ZnSiAsP in I212121 by at 0 K, r²SCAN+rVV10 -> largest linear electro-optic coefficient at constant strain 2.67 pm/V, maximum n³r (clamped) 86.3 pm/V, clamped n³r/ε in the optimal direction (ε parallel to the applied field) 7.31 pm/V